Pb<sub>2</sub>SrV [I4/mmm, #139] | PET-OMat-S (machine-learned potential) | lowest optical-branch frequency at the BZ center (negative for an imaginary mode) -33.05 1/cm
BNO<sub>2</sub>, 2D slab, uniaxial strain of +0.5% in the sheet plane, transverse to the shortest primitive vector | rev-vdW-DF2 | lowest optical-branch frequency at the BZ center (negative for an imaginary mode) 195.8 1/cm
GaAlP2 [R3m] | DFT-PBEsol | lowest optical-branch frequency at the BZ center (negative for an imaginary mode) 70.89 1/cm | ε<sub>∞</sub> (isotropic average) 9.436 | n<sub>avg</sub> (long-wavelength limit, mean over directions) 3.072
GeSi [Cm, #8], +1.6% equibiaxial strain in (010) | GFN1-xTB (tight binding) | lowest optical-branch frequency at the BZ center (negative for an imaginary mode) 79.11 1/cm
GaSb [P6<sub>3</sub>mc, #186], in the InSb lattice | PET-OMat-S+D3(BJ) (machine-learned potential) | lowest optical-branch frequency at the BZ center (negative for an imaginary mode) 46.03 1/cm
In2PAs [P3m1], -1% uniaxial strain along [0001] | GFN1-xTB (tight binding) | lowest optical-branch frequency at the BZ center (negative for an imaginary mode) 29.52 1/cm
Al4TeSe2S [P3m1] | SevenNet-l3i5+D3(BJ) (machine-learned potential) | lowest optical-branch frequency at the BZ center (negative for an imaginary mode) 18.29 1/cm
Ga3AlAs2Sb2 [Cm] | SevenNet-0 (machine-learned potential) | lowest optical-branch frequency at the BZ center (negative for an imaginary mode) 53.74 1/cm
CaGa2 [P63/mmc], +1% biaxial strain in the (0001) plane | PET-OMat-S (machine-learned potential) | lowest optical-branch frequency at the BZ center (negative for an imaginary mode) 101.5 1/cm
Sn3PtS8 [R-3m] | DFT-PBE | lowest optical-branch frequency at the BZ center (negative for an imaginary mode) 67.01 1/cm
Al<sub>3</sub>AsPSb [P3m1, #156], +2.25% [0001]/[11-20] shear strain | DFT-r2SCAN | lowest optical-branch frequency at the BZ center (negative for an imaginary mode) 58.23 1/cm
BP [P63/mmc] | rev-vdW-DF2 | lowest optical-branch frequency at the BZ center (negative for an imaginary mode) 43.76 1/cm